First-principles data

* La₄As₃ (No. 220), (211) surface plane, top layer La, then As: r2SCAN+rVV10 work function 1.9 eV
* Fe₃Pd₂Pt (No. 65), (001) surface plane, top layer 3 Fe, then Pd₂Pt: r²SCAN work function 4.2 eV
* NbP (No. 109), (101) surface plane, top layer half a layer of P, then Nb: r²SCAN work function 4.6 eV
* ZrCuGe (No. 62), (100) surface plane, top layer Zr, then Cu: r²SCAN work function 2.8 eV
* CaZnGe (No. 187), (10-10) surface plane, top layer Zn₂Ge, then ZnGe₂: r²SCAN work function 4.4 eV
* Ni₆Si₂B (No. 189), (11-20) surface plane, top layer Ni, then 2 Ni: r²SCAN work function 4.9 eV
* W₂MoCoB₃ (No. 63), (001) surface plane, top layer MoB, then WB: r²SCAN work function 4.0 eV
* BaO3 (Aea2), (011) surface, ending in half a plane of O over 2 O: r²SCAN work function 4.1 eV
* CuHg₂GaSe₄ (No. 82), (110) surface plane, top layer Se, then HgGa: r2SCAN+rVV10 work function 4.2 eV
* MgCu2-type ScFe₂, (111) surface plane, top layer half a layer of Fe, then Sc: r²SCAN work function 3.1 eV
* Zr₄Ir₂N (No. 227), (100) surface plane, top layer half a layer of Zr, then Zr: r²SCAN work function 3.2 eV
* CoAl₆Si₂ (No. 189), (10-10) surface plane, top layer Al, then Si: r²SCAN work function 4.1 eV
* ScTi₂ (No. 63), (110) surface plane, top layer Ti, then Sc: r²SCAN work function 3.1 eV
* YPt2In (P63/mmc), (0001) surface, ending in half a plane of In over Pt: r²SCAN work function 4.1 eV
* YIr₃Ga₂ (No. 191), (10-10) surface plane, top layer Ga, then 2 Ir: r²SCAN work function 4.7 eV
* Cr₄Al₁₁ (No. 2), (10-1) surface plane, top layer Al, then Al and CrAl₃: r²SCAN work function 4.3 eV